Calculated properties

Within DFT (r2SCAN), an In atom (bonded to 6 O; 3.87 Å from the defect) at interstitial H (charge -1; as a hydroxyl; nearest metals Zn at 2.3 Å, Ga at 2.3 Å, In at 2.6 Å, Ga at 2.7 Å and Ga at 3.2 Å) in InGaZnO₄ (amorphous) (remark: not checked against measurements; a learned potential made the glass; it may ionize in a larger cell; metals trap two of the electrons, and in HSE06 such forms are almost never as stable as charge +1; includes a lasting rearrangement of the glass; without the cell's charged background, about 0.2 eV higher per unit of positive charge; with the core hole its sign may differ) is found to have an initial-state In 1s binding-energy shift (relative to its element's mean in the defect-free film) of -0.32 eV and an initial-state In 1s binding-energy shift (relative to the same atom without the defect) of -0.01 eV. The undissociated screw dislocation in AlSb (F4̄3m) (Burgers vector 1/2⟨110⟩, line along ⟨110⟩, core structure: glide set, reconstructed with a double period, dipole array with cores 21 Å apart) was studied in DFT (r2SCAN) (remark: not checked against measurements), where its smallest bond angle (at the core) equals 89 degrees, its largest bond angle (at the core) equals 128 degrees, its lowest change in an atom's Voronoi volume from the bulk (at the core) equals -3.7 % and its highest change in an atom's Voronoi volume from the bulk (at the core) equals 8.8 %. Within r2SCAN+rVV10 on rescaled rev-vdW-DF2 geometries, Si-terminated tetragonal WSi₂(112) with Al substituted for one first-layer Si atom (remark: the same calculation in rev-vdW-DF2 missed its lab check on pure metals) is found to have a substitution energy (Al taken from solid Al, Si returned to solid Si) of -0.36 eV and a segregation energy (from the like site 4.4 Å deep, negative if this site is favored) of -0.47 eV. a free-standing (211) slab of antipolar orthorhombic (Pbca) HfO₂ with 5 cation layers (indexing cell: 10.0 × 5.2 × 5.0 Å, adsorbates: none) was studied in one-shot HSE06 on r2SCAN+rVV10 orbitals and geometries (remark: not checked against measurements; the k-mesh can miss a band edge), where its ionisation energy (mean of both faces) equals 7.80 eV, its electron affinity (mean of both faces) equals 2.25 eV and its calculated band gap (counting any surface states) equals 5.55 eV. monoclinic P21/c HfO₂ doped with 6.25% Si on the cation sites (epitaxial constraint: polar phase (111), biaxial strain 0%, orientation of lowest energy for this phase, 1 SQS, Hf₃₀Si₂O₆₄) was studied in r2SCAN+rVV10 (remark: not checked against measurements; the monoclinic phase is strongly distorted), where its energy relative to the polar Pca21 film equals 7.6 meV per formula unit. Within DFT (r2SCAN), (0001) cleavage through a layer of interstitial C in Ru (P6₃/mmc) (Γ_C = 3.95 nm⁻² (1 per 4 primitive 2D cells), cell charge q = 0, cleaved between atomic planes spaced by 2.13 Å) is found to have a rigid separation energy (at a rigid opening of 0.25 Å) of 0.464 J/m², a rigid separation energy (at a rigid opening of 0.45 Å) of 1.197 J/m², a rigid separation energy (at a rigid opening of 0.54 Å) of 1.557 J/m², a rigid separation energy (at a rigid opening of 0.65 Å) of 1.996 J/m², a rigid separation energy (at a rigid opening of 0.9 Å) of 2.920 J/m² and a rigid separation energy (at a rigid opening of 1.4 Å) of 4.248 J/m². A Zn atom (bonded to 5 O; 3.97 Å from the defect) at interstitial H (charge +1; as a hydroxyl; nearest metals Ga at 2.5 Å, Zn at 2.5 Å, Zn at 2.6 Å, Zn at 2.7 Å and In at 2.8 Å) in non-crystalline In–Ga–Zn oxide with [In]:[Ga]:[Zn] = 1:1:4 was studied in DFT (r2SCAN) (remark: not checked against measurements; a learned potential made the glass; without the cell's charged background, about 0.2 eV higher per unit of positive charge; with the core hole its sign may differ), where its initial-state Zn 1s binding-energy shift (relative to its element's mean in the defect-free film) equals -0.09 eV and its initial-state Zn 1s binding-energy shift (relative to the same atom without the defect) equals 0.04 eV. Within rev-vdW-DF2, the decomposition of surface-bound NH₂N to surface-bound NH₂ and nitrogen adatom on Mo(111) (remark: this method missed its lab check) is found to have an activation barrier from the adsorbed reactant of 0.29 eV. a free-standing (101) film of 5 cation layers cut from tetragonal (P42/nmc) ZrO2 (indexed on a 3.6 × 3.6 × 5.2 Å cell, with 4 H2O taken up on each face per 45 Å² cell) was studied in one-shot HSE06 on r2SCAN+rVV10 orbitals and geometries (remark: not checked against measurements; sensitive to the arrangement of H; the k-mesh can miss a band edge), where its electron affinity (from the bulk band edge, mean of both faces) equals 0.80 eV. Within DD-PBE0, F on O's site in amorphous In-Ga-Zn oxide (In:Ga:Zn = 10:1:1) (at an O site originally bonded to In at 2.07 Å, In at 2.10 Å, In at 2.16 Å, Fermi level at the conduction band minimum, against ½F2 and ½O2) (remark: a learned potential made the glass; not checked against measurements; one site in one model; the ion has left its site, so it's more like an interstitial near a neutral vacancy) is found to have a formation energy (charge -1) of 0.46 eV. The reaction O-SiH2(NEt2)* + H2O → O-SiH2(OH)* + HNEt2 (co-reactant's ligand exchange; following O-H* + SiH2(NEt2)2 → O-SiH2(NEt2)* + HNEt2; the grafted Si is bonded to one O of the surface) on SiO₂(101) surface (α-cristobalite) bearing 4.9 OH/nm² as single silanols (surface cell area 1.63 nm²) was studied in r2SCAN+rVV10, where its length of the new Si-O bond in the product equals 1.66 Å and its length of the new H-O bond in the product equals 0.96 Å. The etch step (*Ge)SiF3 + HF(g) → *GeH + SiF4(g) (HF breaking the last Si-Ge back bond; once the site has reacted with 2 HF) on Si₀.₅Ge₀.₅(100)-2×1 capped with one H per dimer atom (1.22 nm² cell, Si site starting with 1.58, 1.59 and 1.59 Å bonds to F and one 2.37 Å bond to Ge) was studied in ωB97M-V//r2SCAN+rVV10 (remark: r2SCAN+rVV10 missed its lab check on barriers; one random arrangement of the alloy), where its activation barrier (from the adsorbed state) equals 1.64 eV, its transition-state energy (relative to the separated reactants) equals 1.38 eV and its reverse barrier (from the adsorbed products) equals 2.98 eV. the gas-phase dissociative electron attachment e⁻ + ZrCl(NMe2)2 → ZrCl(NMe2) + NMe2⁻ was studied in ωB97M-V//ωB97X-D3(BJ) (remark: not checked against measurements; a ground state's spin is unsure), where its thermochemical threshold energy at 0 K equals 3.57 eV. Within LC-ωPBE-D3(BJ)/SMD//B3LYP-D4, the NH₃-aided aqueous reaction of water with the Al₂O₃ model cluster Al(OH)₂(H₂O)-OAl(OH)₂(H₂O) that breaks the Al–O bond (with 3 extra water molecules treated explicitly, 1 mol L⁻¹ etchant, via hydrolysis) (remark: this method missed its lab check; includes the metal's uptake of water; the metal may hold too few waters; forms with a further bridge, which can be much lower, were left out) is found to have a Gibbs energy of the reactant complex relative to the separated reactants (25 °C) of -37.1 kJ/mol, a Gibbs energy of the transition state relative to the separated reactants (Al-O breaks, 25 °C) of 3.4 kJ/mol and a Gibbs energy of the product complex relative to the separated reactants (25 °C) of -19.1 kJ/mol. Within RPBE, intact Zn–O bond near the amorphous HfO₂/amorphous InGaZn₄O₇ interface (0.2 Å into the amorphous HfO2 from interface 1, total charge 0, reaction: among the atoms of Zn-O + HF, a step that breaks Zn-O, Zn-O, Hf-O, Hf-F, Hf-O, Hf-O, Hf-F, Hf-O and O-H and forms Ga-O, Hf-O, Hf-O, Hf-O, Hf-F, Hf-F and O-H) (remark: one path at one site in one model; not checked against measurements) is found to have a reaction energy (final less initial state) of 0.77 eV. Within r2SCAN-D4//ωB97X-D3(BJ), the gas-phase EI fragmentation MoO₂Cl₂ + e⁻ → [MoO₂Cl]⁺ + Cl + 2e⁻ (remark: not checked against measurements) is found to have a thermochemical threshold energy at 0 K of 13.61 eV. C on B's site beside P on N's site in free-standing monolayer h-BN was studied in r2SCAN+rVV10+SOC (remark: such values missed their lab check), where its transition level above valence band (+1/0) equals 1.95 eV, its transition level relative to the vacuum level (+1/0) equals -4.09 eV, its transition level above valence band (0/-1) equals 5.00 eV and its transition level relative to the vacuum level (0/-1) equals -1.04 eV. gas-phase negative ion formation via e⁻ + AlHI → AlI + H⁻ was studied in CCSD(T)//ωB97X-D3(BJ) (remark: not checked against measurements), where its thermochemical threshold energy at 0 K equals 0.83 eV. the post-reaction complex of the ligand exchange HfF₄ + Al(CH₃)₂Cl → HfClF₃ + Al(CH₃)₂F in the gas phase (S = 0) was studied in ωB97X-D3(BJ), where its Hf-F distance (bond that the reaction breaks) equals 2.12 Å, its Hf-F Mayer bond order (bond that the reaction breaks) equals 0.48, its Al-Cl distance (bond that the reaction breaks) equals 4.37 Å, its Al-Cl Mayer bond order (bond that the reaction breaks) equals 0.00, its Hf-Cl distance (bond that the reaction forms) equals 2.33 Å and its Hf-Cl Mayer bond order (bond that the reaction forms) equals 1.14. Within DFT (r2SCAN), an In atom (with a share of the trapped electrons; neighbours O at 2.19, 2.19 and 2.23 Å; H at 2.33 Å; nearest metal In at 3.02 Å; 2.1 Å from the defect) at an O vacancy holding one H (charge -1; as H on metal; the missing O was bonded to 2 In, 1 Ga and 1 Zn; nearest metals Zn at 1.9 Å, Ga at 2.0 Å, In at 2.1 Å, In at 2.4 Å and Ga at 3.4 Å) in amorphous In-Ga-Zn oxide (In:Ga:Zn = 3:1:2) (remark: such values missed their lab check, which had only other elements; a learned potential made the glass; it may ionize in a larger cell; metals trap two of the electrons, and in HSE06 such forms are almost never as stable as charge +1; the sign means little, as η is near 1) is found to have a quadrupole coupling C_Q of ¹¹⁵In of -156 MHz and a field-gradient asymmetry η of 0.88. An O atom (bonded to 3 In and 1 Zn at 2.13 to 2.19 Å) in amorphous indium zinc oxide with an atomic In:Zn ratio of 5:1 (defect-free, melt-quenched sample 2) was studied in LAK on r2SCAN geometries (remark: such values missed their lab check; a learned potential made the glass), where its quadrupole coupling C_Q of ¹⁷O equals 2.91 MHz. perovskite SrTiO3 with 3 Ba for Sr in 4 formula units (lowest arrangement found, (111) film at -2% biaxial strain, space group Pm, pseudocubic axes a ≤ b ≤ c, single domain at 0 K and fixed strain) was studied in DFT (LDA) (remark: the same calculation in r2SCAN+rVV10 missed its lab check; functionals disagree over twofold along one direction; functionals disagree on how polar it is; for one orientation of the dopants; the cell is polar, so this may be a frozen ferroelectric's response; omits the quantum motion that keeps real SrTiO3 non-polar), where its lowest principal static permittivity equals 246, its middle principal static permittivity equals 264 and its highest principal static permittivity equals 340. Within DFT (r2SCAN), LiRhIn2 (Fm-3m) (r2SCAN structure) is found to have a ballistic conductance per area (across the (001) plane) of 0.804 ×10¹⁵ S/m², a ballistic conductance per area (across the (110) plane) of 0.770 ×10¹⁵ S/m² and a ballistic conductance per area (across the (111) plane) of 0.802 ×10¹⁵ S/m². a freestanding Hf₀.₅Zr₀.₅O₂ membrane with (011) faces and 8 cation layers, derived from the polar oIII polymorph (Pca2_1) (polar axis along [001], Hf and Zr ordered in alternate layers, 1×2 supercell, F⁻ adsorbates (positive face) paired with substitutional F_O (negative face), 3 of each per 75 Å²) was studied in r2SCAN+rVV10 (remark: not checked against measurements), where its effective coordination number in cation layer 7 (counted from the polarization's positive face) equals 6.5 and its effective coordination number in cation layer 8 (counted from the polarization's positive face) equals 5.3.